Computed values

Compound, Symmetry, System, Method, Result, measured
TaNb5N6, Cm, "Bi substituting for Nb (site 1 of 5), 1 in 15", r2SCAN meta-GGA, N(E) within ~0.4 eV of EF 0.229 states/eV per atom, -
GeS4Sn, -, two-dimensional (2D) nanosheet, GGA-PBE, CBM depth below vacuum 4.6 eV, -
NiSi, Pmmn, "Pt substituting for Ni, 1 in 16", GGA-PBEsol, N(E) within ~0.4 eV of EF 0.299 states/eV per atom, -
B1 niobium carbide, -, "neutral Va_Nb, 32-atom cell, Nb-rich", r2SCAN meta-GGA, formation energy 4.7 eV, -
PdPtSe2S2, P-1, -, rev-vdW-DF2, cell volume per atom 21 Å³ per atom, -
orthorhombic Al2As2GaP(1 0 0) surface, Imm2, 9.9 Å film, GGA-PBEsol, CBM depth below vacuum 4.6 eV, -
monoclinic C5Mo6, C2/m, "P_C (site 2 of 3), 1 in 15", r2SCAN+SOC, N(E) within ~0.4 eV of EF 0.564 states/eV per atom, -
orthorhombic MoN2W, Pmm2, "neutral H_i, 32-atom cell, from the pure elements", GGA-PBE, formation energy 1.6 eV, -
orthorhombic MgO2Zn, Pmc21, -, AM05, calculated widest band gap in the vicinity of the Fermi level 2.156 eV; calculated energy separation between the highest filled and lowest empty states 2.156 eV, Mg0.5Zn0.5O (alloy): band gap = 4.5 eV (film)
monoclinic Al4F3N3(1 0 0) surface, C2, 8.1 Å film, GGA-PBEsol, mean NN distance 1.845 Å; z_max − z_min of the slab's atomic positions 7.476 Å; minimum interatomic distance 1.797 Å, -
ScGaN2, P3m1, "(11-20) surface, 8.4 Å film", HSE06 hybrid DFT, CBM depth below vacuum 2.1 eV, -
chalcopyrite AgInSe2, I-42d, "neutral Ag-on-In antisite, 32-atom cell", r2SCAN meta-GGA, average outward relaxation of the first-neighbor shell around the defect -0.004 Å; maximum atomic displacement in the host lattice 0.115 Å, -